{"compound": "rhombohedral ordered Sn0.5Si0.5C", "space_group": "R3m", "method": "PBE+D3", "cell volume per atom [Å³/atom]": 14}
{"compound": "hexagonal WSiC2", "space_group": "P63mc", "system": "-3% uniaxial strain along [0001]", "method": "MACE-MPA-0 (machine-learned potential)", "cell volume per atom [Å³/atom]": 12}
{"compound": "orthorhombic ReNiP", "space_group": "Pnma", "method": "PET-OMat-S (machine-learned potential)", "G_Hill [GPa]": 103.8, "Young's modulus (Voigt–Reuss–Hill average) [GPa]": 273.9, "Poisson's ratio ν_H in the Hill approximation": 0.320, "longitudinal sound speed in the polycrystalline material [km s⁻¹]": 5.573, "speed of sound (shear waves, polycrystal) [km s⁻¹]": 2.868, "θ_D from elastic constants [K]": 416.4}
{"compound": "tetragonal PbHgSe2", "space_group": "P4/mmm", "system": "at 1.5 GPa", "method": "LAK", "computed bandgap [eV]": 0.0}